At the r²SCAN level, a neutral C vacancy in Ti2CS (P63/mmc) (C-rich) shows an E_f of 3.12 eV.